Compound	Space group	System	Method	Remark	Result
AgTaPt2	Pmm2	-	optB88-vdW	-	electronic DOS in a window of about ±0.2 eV centered on the Fermi energy 0.575 states/eV per atom; Fermi velocity averaged over the Fermi surface 5.256 10⁵ m/s
AgSi	P21/m, no. 11	-	r2SCAN	-	electronic DOS in a window of about ±0.2 eV centered on the Fermi energy 0.231 states/eV per atom; Fermi velocity averaged over the Fermi surface 9.406 10⁵ m/s; direction-averaged ω_p 5.757 eV; ρ_0λ averaged over transport directions 15.22 10⁻¹⁶ Ω m²
InAl2P2Sb	P3m1, no. 156	+3.6% biaxial strain in the (0001) plane	LDA	-	electronic DOS in a window of about ±0.2 eV centered on the Fermi energy 0.079 states/eV per atom; ΔE vs. the undeformed cell 21.37 meV/atom; average in-plane stress (tensile positive) 3.971 GPa
Sc2PN	P4/mmm, no. 123	-	optB88-vdW	-	electronic DOS in a window of about ±0.2 eV centered on the Fermi energy 0.075 states/eV per atom
TaRu2	Cmmm, no. 65	-	AM05	-	electronic DOS in a window of about ±0.2 eV centered on the Fermi energy 0.983 states/eV per atom
MgY2Rh2	Immm, no. 71	at 1.5 GPa	LDA (VWN)	-	electronic DOS in a window of about ±0.2 eV centered on the Fermi energy 0.529 states/eV per atom
ScAgCuGa	F-43m, no. 216	-	LDA	-	electronic DOS in a window of about ±0.2 eV centered on the Fermi energy 0.369 states/eV per atom; Fermi velocity averaged over the Fermi surface 6.067 10⁵ m/s
MoRuNi2	Pmm2, no. 25	-	HSE06	-	electronic DOS in a window of about ±0.2 eV centered on the Fermi energy 0.658 states/eV per atom; Fermi velocity averaged over the Fermi surface 3.911 10⁵ m/s
YFe2GeSi	I4mm, no. 107	+0.75% biaxial strain in the (001) plane	r2SCAN	doubtful: it relaxed to a cell whose proportions differ from the given one's by over 8%	electronic DOS in a window of about ±0.2 eV centered on the Fermi energy 0.300 states/eV per atom; spin polarisation in the vicinity of the Fermi level 3.03 %; max. atomic spin moment m_s 2.719 μ_B; ΔE vs. the undeformed cell 1.316 meV/atom; average in-plane stress (tensile positive) 1.704 GPa
Ce3AlN	Pm-3m	-	r2SCAN	-	electronic DOS in a window of about ±0.2 eV centered on the Fermi energy 1.092 states/eV per atom; spin polarisation in the vicinity of the Fermi level 53.57 %; max. atomic spin moment m_s 0.798 μ_B
B2 TiCo	-	+4.5% shear strain between [001] and [110]	r2SCAN+rVV10	-	electronic DOS in a window of about ±0.2 eV centered on the Fermi energy 0.603 states/eV per atom; Fermi velocity averaged over the Fermi surface 4.187 10⁵ m/s; spin polarisation in the vicinity of the Fermi level 66.13 %; max. atomic spin moment m_s 1.361 μ_B; ΔE vs. the undeformed cell 7.820 meV/atom; shear stress 4.177 GPa
NiAuIn	Imma	-	PBEsol	-	electronic DOS in a window of about ±0.2 eV centered on the Fermi energy 0.476 states/eV per atom; G_VRH 50.11 GPa; isotropic Young's modulus in the Voigt–Reuss–Hill (VRH) scheme 131.7 GPa; ν (Hill average) 0.315; polycrystalline P-wave velocity 4.028 km/s; polycrystalline transverse sound velocity 2.095 km/s
LaRhAs	I41md, no. 109	-2.25% biaxial strain in the (001) plane, other dimensions held	r2SCAN	-	electronic DOS in a window of about ±0.2 eV centered on the Fermi energy 0.500 states/eV per atom; ΔE vs. the undeformed cell 16.55 meV/atom; average in-plane stress (tensile positive) -5.643 GPa
Ca2Ag2Al	Immm, no. 71	-	HSE06	-	electronic DOS in a window of about ±0.2 eV centered on the Fermi energy 0.376 states/eV per atom
La2InFeO6	R-3, no. 148	on the lattice of La2GaFeO6	PBEsol	-	electronic DOS in a window of about ±0.2 eV centered on the Fermi energy 0.614 states/eV per atom; spin polarisation in the vicinity of the Fermi level -99.99 %; max. atomic spin moment m_s 0.862 μ_B
ordered WSi0.5Ge0.5	P2/m, no. 10	-	HSE06	-	electronic DOS in a window of about ±0.2 eV centered on the Fermi energy 0.505 states/eV per atom; Fermi velocity averaged over the Fermi surface 7.911 10⁵ m/s; G_VRH 77.36 GPa; isotropic Young's modulus in the Voigt–Reuss–Hill (VRH) scheme 208.0 GPa; ν (Hill average) 0.344; polycrystalline P-wave velocity 4.989 km/s